NaCl-type LiBr, at 15 GPa / GGA-PBEsol / incompressibility 87 GPa; vs observed: LiBr (NaCl structure, Fm-3m): bulk modulus = 24.27 GPa (Murnaghan fit to 45 kbar, piston displacement compression)
RbLaO2 in R-3m, #166 / GGA-PBEsol / incompressibility 72 GPa
BaTiF6 in R-3m, #166 / r²SCAN / incompressibility 59 GPa
ZrTa2B6 in R-3m, #166 / GGA-PBE / incompressibility 283 GPa